Calculated properties

Q: What does PBE give for ordered Ga0.5Al0.5N (space group Pmmn, orthorhombic)?
A: The calculated electronic band gap is 2.09 eV.

Task: estimate the PBE+D3(BJ) result for MoSeS (space group P-3m1).
Answer: a 3.212 angstrom, lattice parameter c 12.41 angstrom, theoretical density 6.200 g/cm³, mean NN distance 2.444 angstrom, shortest Se–X distance (X in the first shell) 2.523 angstrom and longest Se bond length in the first coordination shell 2.523 angstrom